Calculated properties

bare (0001) β-Si3N4, N atom (in C6H17N2Si; bonded to 2 C and Si, and to Si of the surface; N-C 1.50 Å, N-Si 2.06 Å, N-surface Si 1.81 Å) of reacted SiMe2(NMe2)2 (split into C6H17N2Si (on N and Si) and H (on N)), surface coverage 0.67 nm⁻² by HSE06 ΔSCF on r²SCAN+rVV10 geometries (remark: its lab check passed, but had no case like this; the surface is metastable, as it has a lower form; other products may be lower) → N 1s binding energy (referenced to the vacuum level of the adsorbate-free surface, calibrated to one measured line) 405.83 eV, binding energy offset of the nitrogen 1s photoemission peak from the substrate's own peak 3.17 eV
Cu(111) (clean surface), N atom (bonded to 2 C and Zr, and to Cu of the surface; one of 2 alike) of intact adsorbed Zr(NEtMe)4, surface coverage 0.67 nm⁻² by r²SCAN ΔSCF on r²SCAN+rVV10 geometries (remark: its lab check passed, but had no case like this) → N 1s core-level binding energy (CLBE, Fermi-level reference, aligned to one measured peak) 398.05 eV